DFT results

HgTe2Zn (space group C2/m) was studied in rev-vdW-DF2, where its theoretical bandgap equals 0.00 eV.
Within LDA, trigonal Se (space group P3121) (-1% uniaxial strain along [11-20]) (remark: doubtful: it relaxed to a cell whose proportions differ from the given one's by over 8%) is found to have a theoretical bandgap of 0.21 eV. Experiment gives unstrained Se (hexagonal, P3121) a band gap of 1.74 eV (300 K, direct).
Li8PbO6 (space group R-3) was studied in HSE06@PBE, where its theoretical bandgap equals 3.76 eV.
Within GGA-PBE, AlLiNbO6Sb (space group Pm) is found to have a theoretical bandgap of 2.75 eV.
CeCu2LaSn2 (space group P-3m1) was studied in GGA-PBE, where its theoretical bandgap equals 0.00 eV.
Ge2HfO6Ti (space group Amm2) was studied in HSE, where its theoretical bandgap equals 3.56 eV.
Cd3S5Zn2 (space group R3m) was studied in PBE+U, where its theoretical bandgap equals 1.30 eV.
Within LAK, Hf2O8SiW (space group Pm) (at 4.5 GPa) is found to have a theoretical bandgap of 0.22 eV.
Within LDA, MgH2 (space group Pa-3) is found to have a theoretical bandgap of 2.25 eV.
CsPbI3 (cesium lead iodide) (space group Pm-3m) was studied in revPBE, where its theoretical bandgap equals 1.22 eV.
Within r2SCAN+rVV10, BiFe6Ga (space group P-6m2) is found to have a theoretical bandgap of 0.00 eV.
InNTi2 MAX phase (+3% uniaxial strain along [0001]) was studied in r²SCAN, where its theoretical bandgap equals 0.00 eV. As measured, unstrained InNTi2 (Cr2AlC type, P63/mmc) has a band gap of 0 eV (a metal, no gap).